| crystal | system | method | remark | energy change from the stoichiometric interface (relative to H2 at 0 K, uncorrected) [eV per H added] |
|---|---|---|---|---|
| a shorted capacitor of polar (Pca21) Hf0.5Zr0.5O2 (001) between Ta-ended TaN(111) electrodes | 8 cation planes thick, ordered alloy, rock-salt TaN strained to fit the film, abrupt single-domain model, polarization counted from cubic fluorite, with 1/2 H added for each outermost cation at its top interface, polarized toward the top interface | PBEsol with a finer k-mesh on r²SCAN+rVV10 geometries | not checked against measurements; an electrode reconstructed; an electrode reconstructed in the reference capacitor; includes any change in the interface's reconstruction | -1.08 |